RbNaO₈I₂ (R3m)
functional: MACE-MPA-0+D3(BJ) (machine-learned potential)
remark: doubtful: it relaxed to a cell whose proportions differ from the given one's by over 8%
enthalpy of formation: -0.83 eV per atom

YGe₂SbTe₅ (P3m1), external pressure of 4 GPa
functional: LDA
electron band mass: 0.16 mₑ

InAlO₃ (R-3c)
functional: HSE06@PBE
calculated lowest direct bandgap: 3.474 eV

WSSe, ultrathin sheet
functional: PBE0@PBE
IP: 5.93 eV

SrCr₂P₂ (Cccm)
functional: PBE
cell length a: 10.83 Å
lattice parameter b: 10.88 Å
cell length c: 6.186 Å

Ti₄CN₃ (C2/m), +1.6% [100] uniaxial strain
functional: GFN1-xTB (tight binding)
ΔE vs. the undeformed cell: 2.476 meV atom⁻¹
longitudinal stress in uniaxial tension (+) or compression (−): 4.650 GPa

GeSi₃ (P-4m2), under biaxial strain of +1% in the (100) plane
functional: Tersoff (force field)
frequency of the lowest Γ-point optical mode (negative values denote imaginary frequencies): 208.9 cm-1

RuCoNiSi₆ (P3m1)
functional: PBEsol
average DOS within approximately ±0.2 eV of the Fermi level: 0.351 states/eV per atom